DFT results

compound & symmetry & case & functional & remark & result \\
\hline
Dy$_{2}$O$_{3}$ & Ia$\bar{3}$ & S on the O site (SO) & HSE & further charges may be stable; 4f levels left out & (2+/4+) defect level above the top of the valence band 1.05 eV; (2+/4+) defect level below the bottom of the conduction band 4.44 eV; (0/2+) defect level above the top of the valence band 1.73 eV; (0/2+) defect level below the bottom of the conduction band 3.76 eV; (1−/0) defect level above the top of the valence band 5.20 eV; (1−/0) defect level below the bottom of the conduction band 0.28 eV \\
ordered Mg$_{0.5}$Zn$_{0.5}$Se & Pna2$_{1}$ & Se antisite on the Zn site (SeZn) & r2SCAN+rVV10 with HSE06 band edges & - & (1+/2+) defect level above the top of the valence band 0.34 eV; (1+/2+) defect level below the bottom of the conduction band 2.79 eV; (0/1+) defect level above the top of the valence band 0.77 eV; (0/1+) defect level below the bottom of the conduction band 2.35 eV; (2−/0) defect level above the top of the valence band 1.94 eV; (2−/0) defect level below the bottom of the conduction band 1.19 eV \\
Bi$_{3}$GaS$_{6}$ & Cmc2$_{1}$ & native S interstitial (S$_{i}$) & r2SCAN+rVV10 with HSE06 band edges & further charges may be stable & (2+/4+) defect level above the top of the valence band 0.76 eV; (2+/4+) defect level below the bottom of the conduction band 1.38 eV; (0/2+) defect level above the top of the valence band 1.10 eV; (0/2+) defect level below the bottom of the conduction band 1.05 eV; (2−/0) defect level above the top of the valence band 1.55 eV; (2−/0) defect level below the bottom of the conduction band 0.59 eV \\
rutile HfO$_{2}$ & P4$_{2}$/mnm & C on the O site (CO) & r2SCAN with HSE06 band edges & further charges may be stable & (0/4+) defect level above the top of the valence band 2.57 eV; (0/4+) defect level below the bottom of the conduction band 3.06 eV; (1−/0) defect level above the top of the valence band 2.62 eV; (1−/0) defect level below the bottom of the conduction band 3.01 eV; (2−/1−) defect level above the top of the valence band 3.25 eV; (2−/1−) defect level below the bottom of the conduction band 2.39 eV \\
polar orthorhombic ZrO$_{2}$ & - & Ba on the Zr site (BaZr) & DD-RSH-CAM & - & (2−/0) defect level above the top of the valence band 2.28 eV; (2−/0) defect level below the bottom of the conduction band 4.16 eV \\
CaGa$_{2}$Se$_{4}$ & I422 & Ga antisite on the Se site (GaSe) & r2SCAN+rVV10 with HSE06 band edges & further charges may be stable & (2+/3+) defect level above the top of the valence band 0.66 eV; (2+/3+) defect level below the bottom of the conduction band 1.97 eV; (1+/2+) defect level above the top of the valence band 0.73 eV; (1+/2+) defect level below the bottom of the conduction band 1.90 eV; (0/1+) defect level above the top of the valence band 1.58 eV; (0/1+) defect level below the bottom of the conduction band 1.05 eV \\
bixbyite Y$_{2}$O$_{3}$ & - & N–H defect pair (N$_{O}$–H$_{i}$) & PBE0 & - & (3+/4+) defect level above the top of the valence band 1.32 eV; (0/3+) defect level above the top of the valence band 1.63 eV; (2−/0) defect level above the top of the valence band 4.92 eV \\
MgCrO4 & Cmcm & interstitial O & HSE & - & (1+/2+) defect level above the top of the valence band 0.08 eV; (1+/2+) defect level below the bottom of the conduction band 3.71 eV; (0/1+) defect level above the top of the valence band 1.17 eV; (0/1+) defect level below the bottom of the conduction band 2.61 eV \\